Calculated properties

alpha-Al2O3 (R-3c), interstitial Au, net spin 0 μB at charge +5 and 1 μB at charge +4
functional: DD-r²SCAN
remark: the same atoms are lower as another defect; one charge is never the lowest (negative U); an unsure charge correction; such values missed their lab check
Franck–Condon shift d_FC in charge state +5, from the geometry of charge state +4: 1.58 eV
electron–phonon coupling strength (Huang–Rhys factor) in charge state +5, from the geometry of charge state +4: 21
effective vibrational quantum ħΩ at charge +5 along the generalized coordinate Q between charge states +5 and +4: 69 meV
Franck–Condon shift d_FC in charge state +4, from the geometry of charge state +5: 1.71 eV
electron–phonon coupling strength (Huang–Rhys factor) in charge state +4, from the geometry of charge state +5: 25
effective vibrational quantum ħΩ at charge +4 along the generalized coordinate Q between charge states +5 and +4: 63 meV

silicon-I, defect pair of Au on a lattice site and a F interstitial defect, N↑ − N↓ equivalent to 1 μB at q = +1 and 2 μB at q = 0
functional: HISS
remark: it has rearranged away from the named sites; the spin is unsure; such values missed their lab check
Franck–Condon shift d_FC in charge state +1, from the geometry of charge state 0: 0.12 eV
electron–phonon coupling strength (Huang–Rhys factor) in charge state +1, from the geometry of charge state 0: 9.2
effective vibrational quantum ħΩ at charge +1 along the generalized coordinate Q between charge states +1 and 0: 13 meV
Franck–Condon shift d_FC in charge state 0, from the geometry of charge state +1: 0.12 eV
electron–phonon coupling strength (Huang–Rhys factor) in charge state 0, from the geometry of charge state +1: 9.2
effective vibrational quantum ħΩ at charge 0 along the generalized coordinate Q between charge states +1 and 0: 13 meV

wurtzite gallium(III) nitride, defect pair of a substitutional Mn impurity at the Ga site and a Ga vacancy defect, N↑ − N↓ equivalent to 4 μB at q = +1 and 5 μB at q = 0
functional: DD-r²SCAN
remark: the spin is unsure; such values missed their lab check
Franck–Condon shift d_FC in charge state +1, from the geometry of charge state 0: 0.65 eV
electron–phonon coupling strength (Huang–Rhys factor) in charge state +1, from the geometry of charge state 0: 11
effective vibrational quantum ħΩ at charge +1 along the generalized coordinate Q between charge states +1 and 0: 53 meV
Franck–Condon shift d_FC in charge state 0, from the geometry of charge state +1: 0.79 eV
electron–phonon coupling strength (Huang–Rhys factor) in charge state 0, from the geometry of charge state +1: 14
effective vibrational quantum ħΩ at charge 0 along the generalized coordinate Q between charge states +1 and 0: 51 meV

baddeleyite-type hafnium dioxide, Ti interstitial defect, N↑ − N↓ equivalent to 0 μB at q = +2 and 1 μB at q = +1
functional: HSE06
remark: the spin is unsure; a lower electronic state was found; such values missed their lab check
Franck–Condon shift d_FC in charge state +2, from the geometry of charge state +1: 0.86 eV
electron–phonon coupling strength (Huang–Rhys factor) in charge state +2, from the geometry of charge state +1: 19
effective vibrational quantum ħΩ at charge +2 along the generalized coordinate Q between charge states +2 and +1: 37 meV
Franck–Condon shift d_FC in charge state +1, from the geometry of charge state +2: 0.85 eV
electron–phonon coupling strength (Huang–Rhys factor) in charge state +1, from the geometry of charge state +2: 19
effective vibrational quantum ħΩ at charge +1 along the generalized coordinate Q between charge states +2 and +1: 36 meV

4H-silicon carbide, substitutional Mg impurity at the Si site, at the k site of Si, total magnetic moment 3 μ_B for q = +1 and 2 μ_B for q = 0
functional: HSE06
remark: such values missed their lab check
Franck–Condon shift d_FC in charge state +1, from the geometry of charge state 0: 0.30 eV
electron–phonon coupling strength (Huang–Rhys factor) in charge state +1, from the geometry of charge state 0: 4.4
effective vibrational quantum ħΩ at charge +1 along the generalized coordinate Q between charge states +1 and 0: 57 meV
Franck–Condon shift d_FC in charge state 0, from the geometry of charge state +1: 0.33 eV
electron–phonon coupling strength (Huang–Rhys factor) in charge state 0, from the geometry of charge state +1: 4.5
effective vibrational quantum ħΩ at charge 0 along the generalized coordinate Q between charge states +1 and 0: 63 meV

monoclinic zirconium oxide (P2_1/c, no. 14), substitutional S impurity at the O site, O sublattice position coordinated by 3 Zr atoms, mean separation 2.09 Å, total spin magnetization 0 μB (charge state +2), 1 μB (charge state +1)
functional: HSE06
remark: it has rearranged away from the named sites; one charge is never the lowest (negative U); such values missed their lab check
Franck–Condon shift d_FC in charge state +2, from the geometry of charge state +1: 2.41 eV
electron–phonon coupling strength (Huang–Rhys factor) in charge state +2, from the geometry of charge state +1: 41
effective vibrational quantum ħΩ at charge +2 along the generalized coordinate Q between charge states +2 and +1: 56 meV
Franck–Condon shift d_FC in charge state +1, from the geometry of charge state +2: 1.99 eV
electron–phonon coupling strength (Huang–Rhys factor) in charge state +1, from the geometry of charge state +2: 62
effective vibrational quantum ħΩ at charge +1 along the generalized coordinate Q between charge states +2 and +1: 29 meV

diamond-cubic germanium, Se on a lattice site, N↑ − N↓ equivalent to 0 μB at q = +2 and 1 μB at q = +1
functional: r2SCAN
remark: such values missed their lab check
Franck–Condon shift d_FC in charge state +2, from the geometry of charge state +1: 0.02 eV
electron–phonon coupling strength (Huang–Rhys factor) in charge state +2, from the geometry of charge state +1: 0.96
effective vibrational quantum ħΩ at charge +2 along the generalized coordinate Q between charge states +2 and +1: 21 meV
Franck–Condon shift d_FC in charge state +1, from the geometry of charge state +2: 0.02 eV
electron–phonon coupling strength (Huang–Rhys factor) in charge state +1, from the geometry of charge state +2: 0.93
effective vibrational quantum ħΩ at charge +1 along the generalized coordinate Q between charge states +2 and +1: 20 meV

wurtzite aluminum nitride (P6_3mc, no. 186), substitutional Ca impurity at the Al site, N↑ − N↓ equivalent to 2 μB at q = +1 and 1 μB at q = 0
functional: HSE06
remark: such values missed their lab check
Franck–Condon shift d_FC in charge state +1, from the geometry of charge state 0: 0.65 eV
electron–phonon coupling strength (Huang–Rhys factor) in charge state +1, from the geometry of charge state 0: 11
effective vibrational quantum ħΩ at charge +1 along the generalized coordinate Q between charge states +1 and 0: 47 meV
Franck–Condon shift d_FC in charge state 0, from the geometry of charge state +1: 0.69 eV
electron–phonon coupling strength (Huang–Rhys factor) in charge state 0, from the geometry of charge state +1: 12
effective vibrational quantum ħΩ at charge 0 along the generalized coordinate Q between charge states +1 and 0: 50 meV

zinc-blende GaP (F-43m), O on P's site next to Zn on Ga's site, net spin 0 μB at charge 0 and 1 μB at charge -1
functional: HSE06
remark: one charge is never the lowest (negative U); such values missed their lab check
Franck–Condon shift d_FC in charge state 0, from the geometry of charge state -1: 0.71 eV
Franck–Condon shift d_FC in charge state -1, from the geometry of charge state 0: 0.13 eV

cubic carbon (Fd-3m, no. 227), vacancy, N↑ − N↓ equivalent to 1 μB at q = +1 and 0 μB at q = 0
functional: HSE06
remark: the spin is unsure; may be a broken-symmetry spin state; such values missed their lab check
Franck–Condon shift d_FC in charge state +1, from the geometry of charge state 0: 0.11 eV
electron–phonon coupling strength (Huang–Rhys factor) in charge state +1, from the geometry of charge state 0: 1.1
effective vibrational quantum ħΩ at charge +1 along the generalized coordinate Q between charge states +1 and 0: 97 meV
Franck–Condon shift d_FC in charge state 0, from the geometry of charge state +1: 0.11 eV
electron–phonon coupling strength (Huang–Rhys factor) in charge state 0, from the geometry of charge state +1: 1.1
effective vibrational quantum ħΩ at charge 0 along the generalized coordinate Q between charge states +1 and 0: 97 meV

β-Si3N4 (P63/m), interstitial C, net spin 0 μB at charge +4 and 1 μB at charge +3
functional: r2SCAN
remark: a lower electronic state was found; an unsure charge correction; one charge would lose its carrier to a band; such values missed their lab check
Franck–Condon shift d_FC in charge state +4, from the geometry of charge state +3: 1.27 eV
electron–phonon coupling strength (Huang–Rhys factor) in charge state +4, from the geometry of charge state +3: 16
effective vibrational quantum ħΩ at charge +4 along the generalized coordinate Q between charge states +4 and +3: 74 meV
Franck–Condon shift d_FC in charge state +3, from the geometry of charge state +4: 1.18 eV
electron–phonon coupling strength (Huang–Rhys factor) in charge state +3, from the geometry of charge state +4: 15
effective vibrational quantum ħΩ at charge +3 along the generalized coordinate Q between charge states +4 and +3: 71 meV

α-quartz silicon dioxide, Si self-interstitial, overall spin moment 0 μB when the defect charge is +4, 1 μB when it is +3, metastable arrangement when it is +3
functional: r2SCAN
remark: one charge is never the lowest (negative U); an unsure charge correction; such values missed their lab check
Franck–Condon shift d_FC in charge state +4, from the geometry of charge state +3: 3.32 eV